Computed values

Within r²SCAN, MnPt4Cd3 in Pmmm, no. 47 (with the lattice vectors of MnPt4Zn3) is found to have a mean NN distance of 2.647 Å and a ⟨d⟩ from the Cd site to its 12 NNs of 2.747 Å.